Simulation summary

PBEsol gives C2 Si1 Ti1 W2 (Amm2) an E_form of -0.19 eV per atom.
SevenNet-l3i5 (machine-learned potential) gives K4Br2IClF4 (Amm2) an E_form of -1.90 eV per atom.
N12 predicts that SiO2 (P1) has a direction-averaged optical dielectric constant of 1.986 and a polarization-averaged long-wavelength refractive index of 1.409. In the lab, SiO2 (amorphous) shows an electronic permittivity of 2.13. In the lab, SiO2 (phase not stated) shows a refractive index of 1.54 (powder, filler pigment).
PET-MAD-S 1.6 (machine-learned potential) gives Br1 Cs1 H2 Sn1 (Cm) an E_form of -0.57 eV per atom.
r2SCAN predicts that Co3 Ge2 In2 (Immm) (remark: without LO-TO splitting) has a maximum zone-center phonon frequency (no LO-TO splitting) of 286 cm^-1.
PBEsol gives F6 In1 Li1 Rb2 (Fm-3m) (remark: without LO-TO splitting) a maximum zone-center phonon frequency (no LO-TO splitting) of 484 cm^-1.
LDA gives Cd1 S4 Se1 Zn4 (R3m) an E_form of -0.81 eV per atom.
PBEsol+U predicts that Cu2 La1 Lu1 O2 Se2 (P4mm) has an electron effective mass m* of 0.22 m_e.